Calculated properties

r2SCAN+rVV10 run on substrate-free HfO2 film 8 cation layers thick, cut parallel to the (112) plane of the tetragonal P42/nmc crystal, Miller indices referred to a 3.6 × 3.6 × 5.2 Å cell, clean surface (remark: not checked against measurements) finished: energy of the uncleaved crystal above the bulk monoclinic phase (space group P21/c) = 127.8 meV per cation
one-shot HSE06 on r2SCAN+rVV10 orbitals and geometries run on substrate-free Hf0.5Zr0.5O2 film 6 cation layers thick, cut parallel to the (001) plane of the tetragonal P42/nmc crystal, indexing cell: 3.6 × 3.6 × 5.2 Å, cation order: alternating Hf/Zr planes, H2O coverage: 4 per 26 Å² cell on each face (remark: not checked against measurements) finished: energy of the uncleaved crystal above the bulk monoclinic phase (space group P21/c) = 125.5 meV per cation
r2SCAN on r2SCAN+rVV10 geometries run on a free-standing (001) film of 4 cation layers cut from antipolar orthorhombic (Pbca) ZrO2, indexed on a 10.1 × 5.3 × 5.1 Å cell, bare (remark: not checked against measurements) finished: energy of the uncleaved crystal above the bulk monoclinic phase (space group P21/c) = 39.8 meV per cation